DFT results

- pristine (100) surface of TiN, reaction [C12H28NSi]* + Ru(EtCp)2 → EtCp* + [C12H28NSi]Ru(EtCp)* (Ru(EtCp)2 = bis(ethylcyclopentadienyl)ruthenium) at a full inhibitor layer of (dimethylamino)dimethyl(octyl)silane (bound by SiMe2(nOct)(NMe2) → SiC12H28N* + ½ H2; 1.1 per nm²), less one molecule per cell,, 1.78 nm² slab cell, gas phase at 10 Pa: transition-state theory on rev-vdW-DF2//r2SCAN+rVV10 (remark: not checked against measurements; from a constrained structure, not a true saddle; its electronic state is in doubt; the final products' energy is unknown; with estimated vibrations) log10 of the net rate per site in s⁻¹, ignoring competing reactions (150 °C) -49.4, log10 of the net rate per site in s⁻¹, ignoring competing reactions (250 °C) -40.1, log10 of the net rate per site in s⁻¹, ignoring competing reactions (350 °C) -33.8
- SiOCH model surface of methylated a-SiO2 (2.8 Si-CH3/nm², 1.4 OH/nm²), reaction O-H* + Ir(acac)3 → O-Ir(acac)2* + Hacac (Ir(acac)3 = tris(acetylacetonato)iridium) at a full inhibitor layer of (dimethylamino)trimethylsilane (bound by SiMe3(NMe2) + H* → SiC3H9* + C2H7N; 0.7 per nm²), 1.45 nm² slab cell, gas phase at 10 Pa: transition-state theory on ωB97M-V//r2SCAN+rVV10 (remark: not checked against measurements; crowded by its periodic images; one patch of a glass that a learned potential made; the slab may have a lower form; with estimated vibrations) log10 of the net rate per site in s⁻¹, ignoring competing reactions (250 °C) -19.5, log10 of the net rate per site in s⁻¹, ignoring competing reactions (350 °C) -16.2
- non-crystalline HfO2 with 6.7 surface OH groups per square nanometer, reaction O-H* + HfCl4 → O-HfCl3* + HCl at a full inhibitor layer of p-toluidine (bound by toluidine + OH* → C7H8N* + H2O; 4.2 per nm²), 1.19 nm² slab cell, gas phase at 10 Pa: transition-state theory on optB88-vdW//r2SCAN+rVV10 (remark: not checked against measurements; an unconfirmed saddle; one patch of a glass that a learned potential made; other bonds change too; with estimated vibrations) log10 of the net rate per site in s⁻¹, ignoring competing reactions (150 °C) -18.3, log10 of the net rate per site in s⁻¹, ignoring competing reactions (250 °C) -15.0, log10 of the net rate per site in s⁻¹, ignoring competing reactions (350 °C) -12.8
- bare Ru(0001) slab, reaction HfCp(NMe2)3 → Hf(C5H5)(NMe2)2* + NMe2* (HfCp(NMe2)3 = (cyclopentadienyl)tris(dimethylamido)hafnium) at a full inhibitor layer of octylphosphonic acid (bound by OctPO3H2 → PC8H18O3* + ½ H2; 5.7 per nm²), 1.57 nm² slab cell, gas phase at 10 Pa: transition-state theory on r2SCAN+rVV10 (remark: not checked against measurements; a surface atom is drawn up, over an unknown barrier; from a constrained structure, not a true saddle; with estimated vibrations) log10 of the prefactor of the reaction from the adsorbed state in s⁻¹ (250 °C) 8.4, log10 of the rate constant of the reaction from the adsorbed state in s⁻¹ (250 °C) -91.5
- bare W(110), MoF6 adsorbed on a full inhibitor layer of (dimethylamino)trimethylsilane (bound by SiMe3(NMe2) → SiC5H14N* + ½ H2; 2.0 per nm²), 1.48 nm² cell: optB88-vdW//r2SCAN+rVV10 (remark: not checked against measurements) molecular adsorption energy (negative if bound) -2.12 eV
- bare Cu(111) slab, HfCl4 adsorbed on a full inhibitor layer of p-toluidine (bound by toluidine → C7H8N* + ½ H2; 4.0 per nm²), in-plane cell area 1.48 nm²: rev-vdW-DF2//r2SCAN+rVV10 (remark: not checked against measurements) molecular adsorption energy (negative if bound) -0.31 eV